According to optB88-vdW, N<sub>2</sub>Nb<sub>3</sub> in R-3c, No. 167 has a density of states within about 0.4 eV of the Fermi energy of 0.461 states/eV per atom.
At the DFT-PBEsol level, Fe2Rh6B in Fm-3m shows an average volume per atom of 12.8 Å³ per atom.
At the DFT-PBEsol level, a neutral sodium interstitial in NaS<sub>7</sub>SiY<sub>3</sub> in P6<sub>3</sub>, No. 173 (24-atom cell, from the pure elements) (remark: doubtful) shows an energy of formation of 1.77 eV.
According to DFT (LDA), a mercury substitutional on aluminum (site 1 of 2) in Al<sub>2</sub>Ga<sub>3</sub>N<sub>4</sub>P in Cm, No. 8 (1 in 6) (remark: doubtful: it includes the strain energy of another functional's geometry) has a substitution energy E<sub>sub</sub> of 4.65 eV.